Computed values

| compound | symmetry | functional | result |
|---|---|---|---|
| copper fluoride (CuF2) | Cmmm | r2SCAN+U | mean Bader atomic volume of copper 9.1 Å³; mean Bader atomic volume of fluorine 13.1 Å³ |
| copper phosphide (Cu7P) | Fm-3m | r²SCAN | mean Bader atomic volume of copper 11.1 Å³; mean Bader atomic volume of phosphorus 14.9 Å³ |
| O7 P4 S1 | P-1 | r2SCAN+rVV10 | mean Bader atomic volume of phosphorus 8.8 Å³; mean Bader atomic volume of oxygen 15.8 Å³; mean Bader atomic volume of sulfur 34.5 Å³ |
| Y5Ir19P12 | P-62m | r²SCAN | mean Bader atomic volume of yttrium 13.5 Å³; mean Bader atomic volume of iridium 17.3 Å³; mean Bader atomic volume of phosphorus 12.6 Å³ |
| calcium indium gallium sulfide (Ca2InGaS5) | Cmc21 | r²SCAN | mean Bader atomic volume of calcium 13.9 Å³; mean Bader atomic volume of indium 15.2 Å³; mean Bader atomic volume of gallium 11.8 Å³; mean Bader atomic volume of sulfur 28.0 Å³ |
| magnesium beryllium selenide (MgBeSe2) | Cm | r²SCAN | mean Bader atomic volume of magnesium 6.7 Å³; mean Bader atomic volume of beryllium 2.5 Å³; mean Bader atomic volume of selenium 38.2 Å³ |
| cobalt manganese telluride (Co2MnTe6) | C2/m | r2SCAN+rVV10 | mean Bader atomic volume of cobalt 11.9 Å³; mean Bader atomic volume of manganese 11.9 Å³; mean Bader atomic volume of tellurium 30.8 Å³ |
| silver palladium chloride (Ag3PdCl8) | R-3m | r2SCAN+rVV10 | mean Bader atomic volume of silver 19.1 Å³; mean Bader atomic volume of palladium 12.6 Å³; mean Bader atomic volume of chlorine 26.6 Å³ |
| La3 N1 Sb3 | C2/m | r2SCAN+rVV10 | mean Bader atomic volume of lanthanum 23.6 Å³; mean Bader atomic volume of antimony 39.2 Å³; mean Bader atomic volume of nitrogen 15.4 Å³ |
| Ti6Nb3Au intermetallic | P21/m | r²SCAN | mean Bader atomic volume of titanium 13.0 Å³; mean Bader atomic volume of niobium 23.1 Å³; mean Bader atomic volume of gold 26.5 Å³ |
| copper manganese oxide (CuMn2O6) | P-31m | r2SCAN+U | mean Bader atomic volume of copper 8.2 Å³; mean Bader atomic volume of manganese 6.4 Å³; mean Bader atomic volume of oxygen 10.6 Å³ |
| Al2 Cu1 Ga1 Ir2 Ti3 | Amm2 | r²SCAN | mean Bader atomic volume of titanium 9.9 Å³; mean Bader atomic volume of iridium 25.6 Å³; mean Bader atomic volume of copper 20.4 Å³; mean Bader atomic volume of gallium 15.3 Å³; mean Bader atomic volume of aluminum 8.3 Å³ |
| La3Pd4Zn4 intermetallic | C2/m | r²SCAN | mean Bader atomic volume of lanthanum 22.7 Å³; mean Bader atomic volume of palladium 24.2 Å³; mean Bader atomic volume of zinc 17.2 Å³ |
| barium gold phosphide (BaAuP) | P63/mmc | r2SCAN+rVV10 | mean Bader atomic volume of barium 25.4 Å³; mean Bader atomic volume of gold 25.9 Å³; mean Bader atomic volume of phosphorus 24.8 Å³ |
| La4YAu5 intermetallic | P4/mmm | r²SCAN | mean Bader atomic volume of lanthanum 22.7 Å³; mean Bader atomic volume of yttrium 15.8 Å³; mean Bader atomic volume of gold 30.8 Å³ |
| sodium bismuth chromium selenide (Na3Bi2CrSe6) | C2/m | r2SCAN+rVV10 | mean Bader atomic volume of sodium 9.7 Å³; mean Bader atomic volume of bismuth 23.1 Å³; mean Bader atomic volume of chromium 11.3 Å³; mean Bader atomic volume of selenium 34.5 Å³ |
| CoNi2 intermetallic | C2/m | r²SCAN | mean Bader atomic volume of cobalt 10.4 Å³; mean Bader atomic volume of nickel 10.6 Å³ |
| Pd7Zn3 intermetallic | C2/m | r²SCAN | mean Bader atomic volume of palladium 16.0 Å³; mean Bader atomic volume of zinc 10.9 Å³ |
| Y2In3 intermetallic | Cmce | r²SCAN | mean Bader atomic volume of yttrium 19.4 Å³; mean Bader atomic volume of indium 31.9 Å³ |
| NiAs-type TiAs | - | r²SCAN | mean Bader atomic volume of titanium 10.4 Å³; mean Bader atomic volume of arsenic 24.8 Å³ |
| Y8CoGa2 | C2/m | r²SCAN | mean Bader atomic volume of yttrium 22.3 Å³; mean Bader atomic volume of cobalt 38.0 Å³; mean Bader atomic volume of gallium 37.9 Å³ |
| La6P2Te3Se | C2/m | r2SCAN+rVV10 | mean Bader atomic volume of lanthanum 23.7 Å³; mean Bader atomic volume of phosphorus 32.9 Å³; mean Bader atomic volume of tellurium 42.0 Å³; mean Bader atomic volume of selenium 33.5 Å³ |
| H6 La1 O6 P3 | P-1 | r²SCAN | mean Bader atomic volume of lanthanum 18.1 Å³; mean Bader atomic volume of hydrogen 10.2 Å³; mean Bader atomic volume of phosphorus 4.6 Å³; mean Bader atomic volume of oxygen 16.7 Å³ |
| AgAu6Al2 | Amm2 | r²SCAN | mean Bader atomic volume of silver 17.1 Å³; mean Bader atomic volume of gold 22.5 Å³; mean Bader atomic volume of aluminum 6.2 Å³ |